When PtSiGe (space group I-4) is calculated with LAK (remark: doubtful: it includes the strain energy of another functional's geometry), the enthalpy of formation is -0.27 eV/atom.
We ran MS2 on K<sub>2</sub>Te<sub>5</sub> (space group C2/m) (remark: doubtful: it includes the strain energy of another functional's geometry) and found that its enthalpy of formation is -0.57 eV/atom.